Simulation summary

formula & space group & method & volume [Å³/atom] \\
\hline
SrCa$_3$Pd$_4$ & P4/mmm, tetragonal & r2SCAN meta-GGA & 23 \\
Pd$_4$Au$_3$ & Immm, orthorhombic & r2SCAN meta-GGA & 16 \\
YNi2Rh3 & P6/mmm & r2SCAN meta-GGA & 15 \\
K$_2$AgPbBr$_5$ & Cmc2$_1$, orthorhombic & r2SCAN+rVV10 & 32 \\
MoRh$_2$ & Pnma, orthorhombic & r2SCAN meta-GGA & 14 \\
ScCoB & Pnma, orthorhombic & r2SCAN meta-GGA & 12 \\
BaAcPSe & R3m, rhombohedral & r2SCAN+rVV10 & 34 \\
La2Pt6AlGe & C2/m & r2SCAN meta-GGA & 20 \\
Th$_2$Os$_2$Ge$_2$C & C2/m, monoclinic & r2SCAN meta-GGA & 19 \\
VMnRh$_2$ & P4/mmm, tetragonal & r2SCAN meta-GGA & 14 \\
cubic Sr2FeSnO6 & Fm-3m & r2SCAN+U & 12 \\
La4Ni3Si & Pmm2 & r2SCAN meta-GGA & 23 \\